First-principles data

## Cu3Al [Pmmn]
r²SCAN results
shear modulus: 52.4 GPa
Young's modulus: 141 GPa
Poisson ratio: 0.35
density: 7.50 g/cm³
hydrostatic bulk modulus: 152 GPa
universal anisotropy index: 0.78
experimental value: Cu3Al (bcc, Im-3m): Young's modulus = 81.4 GPa (polycrystal, 873 K)

## Li4Sr3Ge2N6 [C2/m]
r²SCAN results
bulk modulus: 92 GPa

## La2RhZn3Ge4 [P-4m2]
r²SCAN results
density: 7.43 g/cm³

## Ag2MgZr2F14 [C2/m]
r²SCAN results
formation energy: -3.15 eV/atom

## LaZn3In [Cmme]
r²SCAN results
electrons per atom (filled shells, In 5s): 1.3
band centre from the Fermi level (filled shells, In 5s): -5.64 eV
electrons per atom (filled shells, In 5p): 2.8
band centre from the Fermi level (filled shells, In 5p): -2.59 eV

## As4Te3 [R-3m]
r²SCAN+rVV10 results
colour CIELAB (L*): 91
colour CIELAB (a*): -1
colour CIELAB (b*): -1
colour CIELAB (C*): 2

## Y2Ni2In [Cmmm]
r²SCAN results
resistivity times mean free path along worst axis: 32.8 ×10⁻¹⁶ Ω m²

## Ti2Mn3Ge [P63/mmc]
r²SCAN results
interband ε2 (3 eV): 18
interband ε2 (5 eV): 9.4

## Rb2KTlCl6 [P21/c]
r²SCAN+rVV10 results
distance to the next valence band: 0.00 eV

## MgZrAu2Zn2 [P-3m1]
r²SCAN results
colour CIELAB (L*): 74
colour CIELAB (a*): 2
colour CIELAB (b*): -2
colour CIELAB (C*): 3

## NaSr3Gd(PO4)3F [P-3]
r²SCAN results
bulk modulus: 82 GPa

## SrNi2S3 [P41212]
HSE results
calculated band gap: 2.14 eV